Simulation summary

triclinic ordered Al0.5In0.5Se (P1) by LDA (remark: doubtful: it includes the strain energy of another functional's geometry) -> ΔH_mix relative to InSe (C2/m) and AlSe (C2/m) -9.960 meV/atom